Simulation summary

## monoclinic Ti<sub>6</sub>NbAl<sub>5</sub> (P2/m), at 12 GPa
EV93 results
average DOS within approximately ±0.4 eV of the Fermi level: 0.753 states/eV per atom

## monoclinic La<sub>6</sub>Bi<sub>3</sub>PTe<sub>2</sub> (C2/m)
HSE06 results
average DOS within approximately ±0.4 eV of the Fermi level: 0.299 states/eV per atom

## tetragonal Nb<sub>4</sub>Ru<sub>4</sub>CN<sub>3</sub> (I4mm)
r2SCAN+rVV10 results
average DOS within approximately ±0.4 eV of the Fermi level: 0.602 states/eV per atom

## CoIrAl (F-43m), spins up-up-down
WC results
average DOS within approximately ±0.4 eV of the Fermi level: 1.072 states/eV per atom
spin polarisation in the vicinity of the Fermi level: -12.76 %
largest local magnetic moment (spin contribution): 1.687 Bohr magnetons
ΔE with respect to the parallel-spin start: 127.6 meV per Co atom

## monoclinic FeAg<sub>2</sub>ZnO<sub>4</sub> (P2/m), spins up-up-down
PBEsol results
average DOS within approximately ±0.4 eV of the Fermi level: 0.382 states/eV per atom
spin polarisation in the vicinity of the Fermi level: -28.01 %
largest local magnetic moment (spin contribution): 1.700 Bohr magnetons
total energy with respect to the ferromagnetically initialised state: -1.862 meV per Fe atom

## tetragonal Y<sub>2</sub>Hf<sub>3</sub>ScRh<sub>6</sub> (I4mm)
PBEsol results
average DOS within approximately ±0.4 eV of the Fermi level: 0.700 states/eV per atom

## monoclinic C<sub>2</sub>H<sub>6</sub>Cu (P2<sub>1</sub>/c)
r2SCAN+D3(BJ) results
average DOS within approximately ±0.4 eV of the Fermi level: 0.084 states/eV per atom

## monoclinic Ag<sub>2</sub>ZnAsSeS<sub>3</sub> (Cm), Cm order with 67% unlike pairs
WC results
average DOS within approximately ±0.4 eV of the Fermi level: 0.309 states/eV per atom

## triclinic C<sub>10</sub>H<sub>8</sub>Br<sub>2</sub>F<sub>2</sub>Sb<sub>2</sub>Ni (P-1), on the lattice of C10H8Br2F2Sb2Pt
rVV10 results
average DOS within approximately ±0.4 eV of the Fermi level: 0.159 states/eV per atom
spin polarisation in the vicinity of the Fermi level: -8.26 %
largest local magnetic moment (spin contribution): 0.522 Bohr magnetons

## cubic Mo<sub>15</sub>Co (Pm-3m), +0.75% uniaxial strain along [111]
PBEsol results
average DOS within approximately ±0.4 eV of the Fermi level: 0.801 states/eV per atom
spin polarisation in the vicinity of the Fermi level: -3.70 %
largest local magnetic moment (spin contribution): 1.238 Bohr magnetons
strain energy per atom: 0.701 meV per atom
uniaxial stress (tension positive): 2.085 GPa

## Nb4Mo2Si3Ge (Imma)
HSE06 results
average DOS within approximately ±0.4 eV of the Fermi level: 0.477 states/eV per atom

## rhombohedral ordered PbSi<sub>2.5</sub>Ge<sub>1.5</sub>C<sub>2</sub> (R3m), at 1 GPa
vdW-DF2 results
average DOS within approximately ±0.4 eV of the Fermi level: 0.187 states/eV per atom

## trigonal Ni<sub>4</sub>Cu<sub>5</sub>Ru<sub>3</sub> (P3m1)
HSE03 results
average DOS within approximately ±0.4 eV of the Fermi level: 0.417 states/eV per atom
spin polarisation in the vicinity of the Fermi level: -46.42 %
largest local magnetic moment (spin contribution): 1.607 Bohr magnetons

## trigonal ordered TaSnS<sub>3.5</sub>Se<sub>0.5</sub> (P3m1), +4.5% shear strain between [11-20] and [1-100]
mBEEF results
average DOS within approximately ±0.4 eV of the Fermi level: 0.297 states/eV per atom

## cubic YCu<sub>7</sub>O<sub>12</sub> (Im-3)
r2SCAN results
average DOS within approximately ±0.4 eV of the Fermi level: 0.372 states/eV per atom

## tetragonal ordered Hf<sub>0.5</sub>Ti<sub>0.5</sub>Pd<sub>2</sub> (P4<sub>2</sub>/mmc)
PBEsol results
average DOS within approximately ±0.4 eV of the Fermi level: 0.605 states/eV per atom
total-energy difference E − E(ordered Cmmm): -7.688 meV per atom